{"formula": "SiH2I2 adsorbed on Si-terminated tetragonal MoSi2(112) precovered with 3.6 (Cp) per nm²", "case": "supercell area of 1.65 nm²", "xc": "RPBE//rev-vdW-DF2", "remark": "the same calculation in rev-vdW-DF2 missed its lab check on clean surfaces; the search may have missed a lower arrangement of the layer", "chemisorption or physisorption energy (negative if bound) [eV]": 0.26}